Calculated properties

At the r²SCAN+rVV10 level, ordered ZnTe0.75Se0.25 (space group P-43m, cubic) shows a static dielectric constant κ of 10.2. At the r²SCAN, with HSE06's ε∞ level, NbNpO4 (space group C2/c, monoclinic) shows a static dielectric constant κ of 24.5. At the DFT-r2SCAN level, BaHgO2 (space group R-3m, rhombohedral) shows a static dielectric constant κ of 7.9. At the DFT-HSE06 level, aragonite-type BLaO3 shows a static dielectric constant κ of 14.6. In experiments on it, the static permittivity is 12.5 (ceramic, microwave frequency, sintered at about 1200 C). According to DFT-HSE06, ordered In0.5Ga1.5O3 (space group P-1, triclinic) has a static dielectric constant κ of 10.5. At the DFT-HSE06 level, MgMoN2 (space group P63/mmc, hexagonal) shows a static dielectric constant κ of 14.7. At the DFT-r2SCAN level, AlCaF6Na (space group P321, trigonal) shows a static dielectric constant κ of 5.8. At the DFT-r2SCAN level, BaO9Ti4 (space group Pmmn, orthorhombic) shows a static dielectric constant κ of 46.1. Experimentally, BaO9Ti4 (Pmmn) has a static permittivity of 38 (ceramic, at 4.0 GHz). According to DFT-HSE06, scheelite-type BaO4W (space group I41/a, tetragonal) has a static dielectric constant κ of 9.1. Experimentally, it has a static permittivity of 8.1 (scheelite, ceramic, microwave frequency). At the DFT-r2SCAN level, ordered Ba0.5Ca0.5O2 (space group P-1, triclinic) shows a static dielectric constant κ of 13.7. At the DFT-HSE06 level, Ba3Mo2O9 (space group R-3c, rhombohedral) shows a static dielectric constant κ of 19.6. At the r²SCAN+rVV10 level, ZrMo2O8 (space group C2/m) shows a static dielectric constant κ of 17.1.